Q: What does r²SCAN+rVV10 give for the Mn2Au(001)/Mg3P2(110) interface?
A: The closest atomic contact across the interface is 2.36 Å and the interface dipole (ID) is 0.53 eV.

Task: estimate the HSE06 result for Fe_i at the SiO2/Si(001) interface (rough interface model) (1.69×10¹⁴/cm²) (remark: a nearly equal site gives another shift; energies inside the oxide are probably several eV too high; an idealized interface; this method failed its lab check).
Answer: ΔE (main interface site → interstitial site in Si interior) -0.13 eV, ΔE (interface interstitial minus main interface site) 0.00 eV and relative energy of an interstitial in the bulk of SiO2 (main interface site as zero) 1.94 eV

Task: estimate the r²SCAN+rVV10 result for I-42d AgGaS2(110) on Fd-3m Si(110) (remark: this method missed its lab check).
Answer: valence band offset Ev(AgGaS2) − Ev(Si) -0.95 eV and conduction band offset Ec(AgGaS2) − Ec(Si) -0.12 eV

Task: estimate the r²SCAN+rVV10 with HSE06 band edges result for single-layer GaS supported on PdBi2 (remark: this method failed a lab check: a barrier's change between two contacts, against spectra).
Answer: electron Schottky barrier 0.361 eV and hole Schottky barrier 2.914 eV

Q: What does r²SCAN+rVV10 give for the SrTiO3(110)/rhombohedral BaTiO3(11-20) interface?
A: The work of separation W_sep is 2.85 J/m2, the closest atomic contact across the interface is 2.05 Å and the interface dipole (ID) is 0.01 eV.

Q: What does r²SCAN+rVV10 with HSE06 band edges give for a Ni2Si(001) contact to LaCuOSe(100) (remark: this method failed a lab check: a barrier's change between two metals on one substrate)?
A: The electron Schottky barrier is 1.85 eV and the hole Schottky barrier is 0.78 eV.

Task: estimate the r²SCAN+rVV10 result for the orthorhombic SrZrO3(001)/ScAlN2(010) [wurtzite (10-10)] interface.
Answer: work of separation W_sep 2.08 J/m2, closest atomic contact across the interface 1.98 Å and interface dipole (ID) 0.86 eV

Task: estimate the r²SCAN+rVV10 result for the WN(0001)/LiCoO2(0001) interface (remark: this method failed a lab check: work of separation).
Answer: work of separation W_sep 1.78 J/m2